First-principles data

With RPA+rSE@PBEsol//r2SCAN+rVV10, we obtain for MoOCl4 on clean anatase TiO2(101) (molecularly adsorbed at 0.86 per nm²) (remark: not checked against measurements; partly dissociated, with a bond stretched by over 18%; at best metastable, as a reacted form is lower in r2SCAN+rVV10) an E_slab+ads − E_slab − E_ads,free of -2.12 eV.